Simulation summary

GW (G0W0 from PBEsol) gives AlGa3Se2S2 in P3m1, trigonal a calculated maximum bandgap in the neighbourhood of the Fermi energy of 2.018 eV and a calculated energy separation between the highest filled and lowest empty states of 2.018 eV. HSE06 gives Cd3Zn5Te8 in Pmm2 a calculated maximum bandgap in the neighbourhood of the Fermi energy of 1.798 eV and a calculated energy separation between the highest filled and lowest empty states of 1.798 eV. HLE17 gives the point defect Be_As in Ge2As2Te5 in P-3m1, trigonal (1 out of 8) a calculated maximum bandgap in the neighbourhood of the Fermi energy of 0.526 eV and a calculated energy separation between the highest filled and lowest empty states of 0.000 eV. HSE06 predicts that the point defect H_O (next to 2 Sc and 1 Ta) in wolframite-type TaScO4 in P2/c, monoclinic (1 out of 16) has a calculated maximum bandgap in the neighbourhood of the Fermi energy of 3.897 eV, a calculated energy separation between the highest filled and lowest empty states of 1.577 eV and a net spin magnetisation per cell of 1 μ_B.